formula & symmetry & method & remark & ΔE_f [eV per atom] \\
\hline
ordered Ba₀.₈Sr₀.₂O & I4/m & BLYP & doubtful: it includes the strain energy of another functional's geometry & -2.72 \\
Ge2Cu3ZnO6 & P4mm & rVV10 & - & -0.84 \\
Ti5Ta4Co & P4/mmm & MACE-MPA-0 (machine-learned potential) & - & -0.01 \\
ordered YPt₂In₀.₅Ga₀.₅ & P-3m1 & OFR2 & - & -1.03 \\
V₇Rh & I4/mmm & MACE-MPA-0 (machine-learned potential) & - & -0.16 \\
Hf₄Pd₃Au & Pm & DFT-r2SCAN & - & -0.63 \\
MnAg₁₀ & C2/m & DFT-PBEsol & - & 0.07 \\
RhCo6Pt & P-6m2 & DFT (LDA) & - & -0.01 \\
Au₂CuIn & I4/mmm & DFT-HSE06 & doubtful: it includes the strain energy of another functional's geometry & -0.15 \\
TlPtBiO₆ & P312 & DFT-r2SCAN & - & -0.80 \\
Ag4CuIn & F-43m & MACE-MPA-0 (machine-learned potential) & - & 0.21 \\
BaRh2B2 & I4/mmm & DFT-r2SCAN & - & -0.58 \\